quartz (SiO₂) (No. 154), Al–B complex (AlSi–BSi), charge -1, spin 1/2, about C1 symmetry, nucleus: O with 1 Si at 1.57 Å and 1 Al at 1.70 Å, 2.84 Å from the atom with the most spin by DD-PBE0 on HSE06 geometries (remark: HSE06, which gave the structure, may spread the hole too far) => isotropic hyperfine interaction with the oxygen-17 nucleus -2.13 MHz, ¹⁷O axial hyperfine parameter b with A∥ = a + 2b -3.48 MHz, e²qQ/h for ¹⁷O -3.88 MHz, spin-up minus spin-down electron count in the atom's Voronoi cell 0.017 electrons